Simulation summary

A hydroxyl's O at interstitial H (charge +1) in amorphous In-Ga-O with In:Ga = 3:1 was studied in r2SCAN with half a core hole (remark: such values missed their lab check; a learned potential made the glass; some sites aren't minima in HSE06; some sites include a lasting rearrangement of the glass), where its centroid of the O K-edge absorption (over 528 to 548 eV, with 1 eV broadening, calibrated to ZnO's measured peak, mean over the 17 sites where it's bonded to 3 In) equals 539.79 eV, its centroid of the O K-edge absorption (over 528 to 548 eV, with 1 eV broadening, calibrated to ZnO's measured peak, mean over the 3 sites where it's bonded to 1 In and 1 Ga) equals 539.95 eV, its shift of the onset of the O K-edge absorption (relative to the same atom without the defect, mean over 33 sites) equals 2.05 eV, its shift of the onset of the O K-edge absorption (relative to the same atom without the defect, lowest of 33 sites) equals 1.15 eV, its shift of the onset of the O K-edge absorption (relative to the same atom without the defect, highest of 33 sites) equals 2.48 eV and its scatter (1σ) of the shift of the onset of the O K-edge absorption (over 33 sites) equals 0.33 eV. Within r2SCAN with HSE06 band edges, Rh on Nb's site in ferroelectric LiNbO3 in R3c (with the pure elements as reservoirs) (remark: not checked against measurements) is found to have a formation energy with Fermi level in mid gap of 8.62 eV and a most stable charge with Fermi level in mid gap of -1 e. Within LAK on r2SCAN geometries, an O atom (bonded to 3 Ga; 2.98 Å from the defect) at an O vacancy (charge 0; the missing O was bonded to 1 In and 3 Ga; nearest metals Ga at 1.5 Å, Ga at 2.0 Å, Ga at 2.4 Å, In at 2.5 Å and Ga at 3.2 Å) in amorphous In-Ga-Zn oxide (In:Ga:Zn = 1:4:1) (remark: such values missed their lab check; a learned potential made the glass) is found to have a quadrupole coupling C_Q of ¹⁷O of 4.90 MHz. Within r2SCAN on r2SCAN+rVV10 geometries, the reaction Si-O + NH3 → Si-NH2 + H-O of one molecule with one Si-O bond in amorphous Y2Si2O7 network (site-averaged over 3 representative bonds) (remark: the same calculation in r2SCAN+rVV10 missed its lab check on reaction energies; a learned potential made the glass; the search is unsure in glasses with a metal; at some sites it includes a lasting rearrangement of the glass) is found to have a reaction energy (from the free gas and the empty glass, negative if favourable) of 1.59 eV. Within HSE06 on r2SCAN+rVV10 geometries, N_O at the 180° domain wall parallel to (21-30) in hexagonal wurtzite ZnO (an IDB* broken by a kink at every 2.5 cells, which steps forward by shifting these kinks along, carrying one defect of charge -1 on every 89 Å² of wall) (remark: not checked against measurements; uncorrected for its images' field, which can attract the wall) is found to have a barrier for the wall to step through the defect (easier direction) of 0.409 eV, a barrier for the wall to step through the defect (harder direction) of 0.410 eV, a highest overall climb for the wall to pass the defect (easier direction) of 0.621 eV and a highest overall climb for the wall to pass the defect (harder direction) of 0.643 eV. Pca2₁ Hf0.5Zr0.5O2 with 3.12% Ba on cation sites, compensated by vacancies on 1.56% of O sites (ε = +2% (biaxial), (001) film, Zr16Hf15BaO63 SQS supercell, uniform P reversal, spacer and polar layers trading places) was studied in r2SCAN+rVV10 (remark: this method missed its lab check; the path passes a structure below both polar states; real films switch at far lower fields), where its intrinsic coercive field from the path's steepest slope (forward) equals 15.8 MV/cm and its intrinsic coercive field from the path's steepest slope (backward) equals 14.0 MV/cm. the reaction SiH3CH3* → CH3* + SiH3* on Si-terminated CoSi2(111) precovered with 5.4 CH3 per nm² (1.12 nm² cell) was studied in RPBE//rev-vdW-DF2 (remark: the surface itself rearranges), where its energy of the transition state relative to the gas-phase reactant equals 2.44 eV. one extra H2O molecule (intact or dissociated into two OH groups) in amorphous In-Ga-Zn-O (In:Ga:Zn = 1:1:2) (at a site beside a void where it rests at charge 0 as two hydroxyls, with O bonded to Zn at 2.06 Å, Zn at 2.08 Å, In at 2.18 Å, and O bonded to Ga at 1.90 Å, Zn at 2.07 Å, Fermi level at the conduction band minimum, against water vapour) was studied in HSE06 (remark: a learned potential made the glass; not checked against measurements, and a related check on crystals missed; without dispersion; one site in one model), where its formation energy (charge 0) equals -1.47 eV.